bare Ru(0001), band of the torsion of CH3 bonded to two Ru (one mode per cell) at the reacting site after the step AlMe3 → AlMe2* + Me*, 1.0 nm² cell
functional: r²SCAN+rVV10
remark: such values missed their lab check in r2SCAN+rVV10; the product may have lower forms
harmonic wavenumber: 333 cm-1
harmonic wavenumber with D in place of H: 244 cm-1

hydroxyl-terminated monoclinic HfO$_{2}$(-111) with 2.3 terminal and 2.3 bridged OH per nm², band of the bend of OH bonded to two Hf (mixed with the Hf-O stretch of OH bonded to two Hf; the lower in wavenumber of 2 such; one mode per cell) at the reacting site before the step O-HfCl3* + H2O → O-HfCl2(OH)* + HCl (earlier: HfCl4 binds at O-H and loses Cl as HCl), in-plane cell area of 1.3 nm²
functional: DFT (PBEsol)
remark: such values missed their lab check in r2SCAN+rVV10
harmonic wavenumber: 469 cm-1

hydroxylated α-Al$_{2}$O$_{3}$(0001) (15.3 bridging OH/nm²), band of the bend of CH bonded to two C (mixed with the bend of CH bonded to two C and Hf; the 7th highest in wavenumber of 7 such; one mode per cell) at the reacting site after the step O-H* + Hf(MeCp)2Me(OMe) → O-Hf(MeCp)2(OMe)* + CH4, in-plane cell area of 1.4 nm²
functional: r²SCAN+rVV10
remark: such values missed their lab check in r2SCAN+rVV10; the product may have lower forms
harmonic wavenumber: 753 cm-1

pristine Mo(110), band of the Ga-C stretch of CH3 bonded to Ga (one mode per cell) at the reacting site after the step GaMe3 → GaMe2* + Me*, in-plane cell area of 1.1 nm²
functional: rev-vdW-DF2
remark: such values missed their lab check in r2SCAN+rVV10; the product may have lower forms
harmonic wavenumber: 528 cm-1

α-cristobalite SiO2(101) with 4.9 single silanols per nm², band of the skeletal bend at N bonded to two C and Mo (mixed with the skeletal bend at Mo bonded to three N and O; torsion of CH3 bonded to N; one mode per cell) at the reacting site after the step O-H* + Mo(NMe2)4 → O-Mo(NMe2)3* + HNMe2, 1.6 nm² cell
functional: DFT (PBEsol)
remark: such values missed their lab check in r2SCAN+rVV10; the product may have lower forms; less sure, as it couples to atoms that were held
harmonic wavenumber: 296 cm-1

bare Rh(111), band of the bend of CH bonded to two C and Co (the 2nd highest in wavenumber of 6 such; one mode per cell) at the reacting site after the step CoCp(CO)2 → Co(C5H5)(CO)* + CO*, 1.0 nm² cell
functional: rev-vdW-DF2
remark: such values missed their lab check in r2SCAN+rVV10; the product may have lower forms
harmonic wavenumber: 1238 cm-1

tetragonal SrTiO$_{3}$ (space group I4/mcm, no. 140), H–vacancy complex (H$_{i}$–V$_{Sr}$), charge -1, Cs symmetry, local vibrational mode: the 2nd highest of 2, a bend or wag of H across its bond to O
functional: RPBE at r²SCAN's lattice
remark: the perfect host has unstable modes in r2SCAN
harmonic wavenumber: 863 cm-1

β-Si$_{3}$N$_{4}$(10-10) with surface densities of 4.5 nm⁻² for NH$_{2}$ and 4.5 nm⁻² for NH, band of the antisymmetric N-H stretch of hydrogen-bonded NH2 bonded to Si (2 modes per cell) at the reacting site before the step N-H* + SiMe3(NMe2) → N-SiMe3* + HNMe2, in-plane cell area of 1.3 nm²
functional: DFT (PBEsol)
remark: such values missed their lab check in r2SCAN+rVV10
harmonic wavenumber (intensity-weighted mean): 3439 cm-1

pristine Ir(111), band of the scissor of CH2 bonded to C and Ir (mixed with the bend of CH bonded to two C and Ru; one mode per cell) at the reacting site after the step Ru(EtCp)2 → C14H17Ru* + H* (Ru(EtCp)2 dissociates at a C-H bond of an ethyl's CH3), in-plane cell area of 1.0 nm²
functional: r²SCAN+rVV10
remark: such values missed their lab check in r2SCAN+rVV10; the product may have lower forms
harmonic wavenumber: 1415 cm-1

diamond-cubic Ge (space group Fd-3m, no. 227), N–Al complex (N$_{Ge}$–Al$_{Ge}$), at the measured lattice, charge -2, Cs symmetry, local vibrational mode: the 4th highest of 5, an asymmetric Ge-Al-Ge stretch
functional: r2SCAN meta-GGA
remark: the cell may be too small
harmonic wavenumber: 319 cm-1

Si0.5Ge0.5(100), with OH on each dimer's Si and H on its Ge, on alternate sides of the row, band of the Si-O stretch of O bonded to Hf and Si (mixed with the Hf-O stretch of O bonded to Hf and Si; one mode per cell) at the reacting site after the step O-H* + HfCl4 → O-HfCl3* + HCl, 1.2 nm² cell
functional: DFT (PBEsol)
remark: one random arrangement of the alloy; the product may have lower forms
harmonic wavenumber: 941 cm-1

zinc-blende ZnS(110) with 1 ML of H$_{2}$S (one per surface Zn), one-third dissociated into SH and H, band of the wag of SH2 bonded to Zn (the lower in wavenumber of 2 such; one mode per cell) at the reacting site before the step S-H* + MoO2Cl2 → S-MoO2Cl* + HCl, in-plane cell area of 1.2 nm²
functional: r²SCAN+rVV10
harmonic wavenumber: 523 cm-1
harmonic wavenumber with D in place of H: 380 cm-1